First-principles data

[WC] LiMoOP in Pmma: density of states within about 0.2 eV of the Fermi level = 0.633 states/eV per atom